Computed values

TaGe2, (0001) film, about 9 Å thick, with Si for the outermost Ge / DFT (PBE) / WF: 4.34 eV
ordered MoS0.5SeTe0.5 (#156), antimony replacing tellurium (Sb(Te)), (0001)-oriented, in-plane biaxial strain of +1.6%, 1 of 4 sites doped / r2SCAN+rVV10 / computed energy gap between occupied and unoccupied states: 0.000 eV
(110) zinc monoselenide surface, 8.0 Å thick / DFT (PBEsol) / average nearest-neighbor distance ⟨dNN⟩: 2.392 Å / slab thickness between the outermost nuclei: 6.365 Å / shortest interatomic contact: 2.382 Å
(001) zinc tungsten oxide surface (#13), 10.0 Å thick / LAK (remark: doubtful: it includes the strain energy of another functional's geometry) / E_surf: 1.03 J/m²
Co-Fe compound CoFe (#187), (11-20)-oriented surface, 4.9 Å thick / MEAM (force field) / E_surf: 2.30 J/m²
scandium gallium aluminum nitride (ScGaAlN3) (#156) / PBE0 / computed largest energy gap near the Fermi level: 4.445 eV / computed energy gap between occupied and unoccupied states: 4.445 eV
Sc2SeTe2, neutral Se vacancy in a sheet, 35-atom cell, from the pure elements / DFT (PBEsol) / formation energy E_f: 3.57 eV
(001) orthorhombic palladium monosilicide surface, 9.3 Å thick / WC / density of electronic states g(E) within roughly 0.2 eV on either side of the Fermi level: 0.459 states/eV per atom
strontium calcium fluoride (Sr2CaF6) (#164), (11-20)-oriented surface, 3.9 Å thick / DFT-LDA / E_vac − E_CBM: 1.39 eV
(110) fluorite-type nickel disilicide surface, 7.7 Å thick / revPBE / density of electronic states g(E) within roughly 0.2 eV on either side of the Fermi level: 0.261 states/eV per atom
zirconium(III) nitride (#194), neutral zirconium-site vacancy (V(Zr)), 36-atom supercell, Zr-rich conditions / DFT (PBEsol) / formation energy E_f: 4.69 eV
Ru-Ni-Al compound RuNiAl3 (#107), neutral antisite aluminum on the nickel sublattice (Al(Ni)), periodic cell with 25 atoms / DFT (PBEsol) / density of electronic states g(E) within roughly 0.4 eV on either side of the Fermi level: 0.223 states/eV per atom
Na-Sn-Bi compound Na2SnBi5 (#139) / MACE-MPA-0 (machine-learned potential) / ΔHf: -0.15 eV/atom
Pt3Pd2Ni3Si4 (Pm), Ge substituting for Si (next to 2 Ni, 1 Pd and 4 Pt), 1 in 8 / PET-OMAD-S (machine-learned potential) / substitution energy: 0.83 eV
zinc silicon nitride (#156), neutral silicon self-interstitial (Si(i)), periodic cell with 36 atoms / HSE06@PBE / computed largest energy gap near the Fermi level: 1.325 eV / computed energy gap between occupied and unoccupied states: 1.325 eV
Ru2GeSi (P21), (100) surface, 14.4 Å film / r2SCAN meta-GGA / WF: 4.59 eV
Bi2S3, Sb substituting for S (3-fold site) in a sheet, 1 in 18 / DFT (PBEsol) / M_tot per cell: 1 μ_B / largest atomic spin magnetic moment: 0.289 μ_B
gold germanide (AuGe2), (311)-oriented film, approx. thickness 8 Å, Sn instead of the outermost Ge / vdW-DF-cx / WF: 4.46 eV
hafnium titanium selenide (Hf2TiSe6) (#164), scandium replacing titanium (Sc(Ti)), 1 of 4 replaced / MACE-MPA-0 (machine-learned potential) (remark: doubtful: it includes the strain energy of another functional's geometry) / substitution energy: -0.77 eV
ordered W0.5Mo0.5Se0.5Te1.5 (#164), bismuth replacing tellurium (Bi(Te)) (site 2 of 3), 1 of 18 replaced / optB88-vdW (remark: doubtful: it includes the strain energy of another functional's geometry) / substitution energy: 1.46 eV
Mg-Ti-Ag-Tl compound MgTiAgTl (#216), (110)-oriented surface, 12.0 Å thick / PET-OMat-S (machine-learned potential) / E_surf: 0.74 J/m²
(11-20) Zr2CN surface (#166), 4.9 Å thick / PET-MAD-S 1.6 (machine-learned potential) / E_surf: 3.36 J/m²
AuSbS2 (#99), freestanding sheet, number of layers: 3 / DFT-LDA (remark: doubtful) / WF: 5.29 eV
Co5Ge2Si3 (P4/mmm) / MACE-MPA-0 (machine-learned potential) / minimum optical phonon frequency ω_min at the Γ point (imaginary modes negative): 25.03 1/cm
GeSi5 (#156) / optB88-vdW / computed VBM–CBM gap: 0.64 eV
Pd-Ni-Bi compound PdNiBi2 (#164), (10-10)-oriented surface, 14.7 Å thick / DFT (PBE) / density of electronic states g(E) within roughly 0.2 eV on either side of the Fermi level: 0.744 states/eV per atom
HfTiO4 (C2/m), (100) surface, 10.1 Å film / DFT (PBEsol) / E_vac − E_CBM: 3.66 eV
Re-Ni-In compound ReNi2In (#225) / DFT (PBE) / unit cell dimension a: 6.094 Å / ρ: 12.28 g/cm³ / average nearest-neighbor distance ⟨dNN⟩: 2.639 Å / mean separation ⟨d⟩ between rhenium and its 8 closest neighbors: 2.639 Å
calcium dichloride (#166), sulfur replacing chlorine (S(Cl)), 1 of 32 replaced / r2SCAN+D3(BJ) (remark: doubtful: the run may have ended in a false, metastable or unconverged electronic or spin state) / unit cell dimension a: 4.189 Å / length of lattice vector c: 15.42 Å / ⟨d⟩ from the doped site to its 3 NNs: 2.895 Å / relative variation of the volume per atom: -4.720 %
Ti2NBr (#187) / MACE-MPA-0 (machine-learned potential) / elastic stiffness c11: 271.6 GPa / elastic stiffness c12: 63.07 GPa / elastic stiffness c13: 63.87 GPa / elastic stiffness c33: 294.2 GPa / elastic stiffness c44: -333.0 GPa
InGaAs2 (P3m1), neutral As interstitial, 36-atom cell / HSE06 hybrid DFT (remark: doubtful) / computed largest energy gap near the Fermi level: 0.255 eV / computed energy gap between occupied and unoccupied states: 0.255 eV / M_tot per cell: 1.008 μ_B [experimental value: undoped Ga0.5In0.5As (alloy, F-43m): band gap 0.81 eV]
HfTiSi4 (F222), (110) surface, 6.4 Å film / RPBE (remark: doubtful: it includes the strain energy of another functional's geometry) / E_surf: 2.01 J/m²